DFT results

compound & space group & case & method & remark & result \\
\hline
CaAlF5 & P21/c & - & a fit to the RPA's screening (on r2SCAN's bands) & - & inverse screening radius 1.47 Å⁻¹ \\
Nb$_3$Sr$_4$O$_{10}$ & I4/mmm, #139 & - & r2SCAN+rVV10 & - & spectral width of the transparent region above the lowest plasmon frequency 2.76 eV; photon-energy span of the hyperbolic band 0.17 eV; CIE 1976 a,b chroma 62; L* 37; a* (CIE 1976 L*a*b*) 58; b* color value (+ yellow, − blue) 24 \\
Cu2SnTe3 & Imm2 & - & r2SCAN+rVV10 & - & rigidity modulus 23 GPa; elastic modulus (E) 61 GPa \\
SrGe$_2$O$_5$(100) & Pbam, #55 & - & r²SCAN & - & surface energy σ 0.85 J/m2 \\
CdBe2Se3 & Cmc21 & temperature: 900, bands: hse06, carriers: electrons, doping: 19 & strained cells' stresses (r2SCAN+rVV10) & - & P-wave modulus M as provided to AMSET 119 GPa \\
cubic Laves phase Cr$_2$Ta & - & - & derived from Eliashberg theory (on r2SCAN's linear response, with PBEsol's spin-orbit correction) & - & clean-limit depairing current density 75.5 MA/cm² \\
NiAs-type IrSn & P63/mmc & - & r2SCAN+rVV10 & - & net spin moment 0.00 μ_B/atom \\
ordered CuAlTe$_{1.5}$S$_{0.5}$ & C2, #5 & - & r²SCAN & - & D$_{calc}$ 4.98 g/cm^3; energy relative to the most stable decomposition products 34 meV atom⁻¹; cohesive energy per atom 3.62 eV/atom \\
AlFe$_5$Mn$_2$ & P4/mmm, #123 & - & r²SCAN & - & largest atomic magnetic moment 3.71 μ_B; μ_0M_s 1.30 T; abs(P(E$_F$)) 61 % \\
BaSm2CoO5 & Immm & - & r2SCAN+U & 4f moments left out & largest atomic magnetic moment 2.46 μ_B; μ_0M_s 0.00 T; FM stabilisation energy against the most favourable competing order -54 meV per magnetic atom \\
CuBSeS & I212121 & - & r²SCAN & - & formation energy from the elements -0.31 eV/atom \\
SrSb$_2$ & P2$_1$/m, #11 & - & r2SCAN+rVV10 & - & net spin moment 0.00 μ_B/atom \\
InCuTeS & I2$_1$2$_1$2$_1$, #24 & - & r²SCAN & - & lattice thermal conductivity along the a axis at 300 K from the Boltzmann transport equation with r2SCAN 5.76 W/m·K; lattice thermal conductivity along the b axis at 300 K (BTE, r2SCAN) 5.45 W/m·K; κ$_{ph}$ ∥ c (300 K, BTE, r2SCAN) 4.52 W/m·K; phonon mean free path at which the normalized cumulative κ$_L$ reaches 0.5 (BTE with r2SCAN, T = 300 K) 94.1 nm; isotopically pure average lattice thermal conductivity at 300 K (r2SCAN, BTE) 5.30 W/m·K; 4ph scattering rate Γ$_{4ph}$ normalised by the total rate for heat-carrying modes at 300 K (BTE with r2SCAN force constants) 19.6 % \\
BaNd2S4 & Pnma & - & r²SCAN & 4f levels left out & computed Kane energy E$_P$ of the lowest direct interband transition 0.00 eV \\
Na$_2$S(100) & Pnma, #62 & - & r2SCAN+rVV10 & - & IP 3.43 eV \\
GaZnSbTe & R3m, #160 & - & HSE06+D3 & - & computed smallest direct gap 1.46 eV; computed band gap in the presence of spin-orbit coupling 1.20 eV; D$_{calc}$ 5.78 g/cm^3; energy relative to the most stable decomposition products 29 meV atom⁻¹ \\
RaNiO2 & Cmcm & - & r2SCAN+U & - & compression modulus 81 GPa \\
ordered Ga$_{0.2}$Al$_{0.8}$Sb & I$\bar{4}$, #82 & temperature: 900, bands: hse06, carriers: holes, doping: 19 & r2SCAN's bands fitted to HSE06's (with spin-orbit coupling) & - & band gap used in the calculation (HSE06 with spin-orbit coupling) 1.44 eV \\
Al$_2$GeTe & I$\bar{4}$2d, #122 & - & r2SCAN+rVV10 & - & frequency of the softest optical mode at the Brillouin-zone center 75 cm^-1; maximum zone-center phonon frequency with LO-TO splitting 404 cm^-1; Pekar factor 1/ε$_∞$ − 1/ε_0 0.0185 \\
RuNi$_3$Si$_2$ & Pmc2$_1$, #26 & - & r²SCAN & - & average volume per atom 11.4 A^3/atom \\
ordered AlSb$_{0.5}$P$_{0.5}$ & I$\bar{4}$2d, #122 & - & HSE & - & computed smallest direct gap 1.80 eV; computed band gap in the presence of spin-orbit coupling 1.70 eV \\
Al$_4$CuCa(150) & Cmcm, #63 & - & r2SCAN+rVV10 & - & work function φ 3.95 eV \\
Li2CaBr4 & Cmmm & - & HSE & - & computed band-gap energy 5.79 eV \\
WMgLaNaO$_6$ & C2/m, #12 & - & r²SCAN & - & D$_{calc}$ 6.44 g/cm^3; energy relative to the most stable decomposition products -22 meV atom⁻¹; cohesive energy per atom 6.08 eV/atom \\
ordered Hf$_{0.5}$Zr$_{2.5}$C$_2$ & C2/m, #12 & - & r²SCAN & - & rigidity modulus 103 GPa; elastic modulus (E) 256 GPa \\
Zr$_4$N$_3$ & R$\bar{3}$m, #166 & - & r²SCAN & - & energy relative to the most stable decomposition products 9 meV atom⁻¹; cohesive energy per atom 6.99 eV/atom; electronic density of states at the Fermi level N(E$_F$) 0.61 per eV per atom \\
Zr$_4$CaO$_9$ & C2/m, #12 & - & r²SCAN & - & rigidity modulus 58 GPa; elastic modulus (E) 156 GPa \\
In$_2$O$_5$P & P$\bar{1}$, #2 & - & AMSET without the carriers' screening of phonons (r2SCAN's bands fitted to HSE06's, with spin-orbit coupling) & - & hole mobility at 900 K (AMSET) 0.0 cm² V⁻¹ s⁻¹; maximum p-type power factor at 900 K from AMSET 1.0 μW/(cm K²); S (AMSET, p = 10¹⁹ cm⁻³, T = 900 K) 592 μV/K; peak p-type ZT at 900 K with an assumed lattice thermal conductivity 0.09; second-best-axis μ$_p$ at 900 K computed with AMSET 0.0 cm² V⁻¹ s⁻¹; Fröhlich scattering rate for holes in the pristine material at 900 K 1699.9 per ps \\
InAg$_2$ & P4$_2$/mnm, #136 & - & r2SCAN, with independent particles & - & Im(ñ) of the film at 365 nm 2.96; film refractive index at 365 nm 0.78 \\
Pb$_7$GeO$_{16}$ & Immm, #71 & - & HSE & - & computed band-gap energy 0.21 eV \\
ZnPtSc & Cmcm, #63 & - & r²SCAN & - & compression modulus 133 GPa \\
La6Fe9Al4As & I4/mcm & - & r²SCAN & the magnetic order is undecided & largest atomic magnetic moment 2.75 μ_B; μ_0M_s 0.00 T; abs(P(E$_F$)) 0.00 %; FM stabilisation energy against the most favourable competing order -2 meV per magnetic atom \\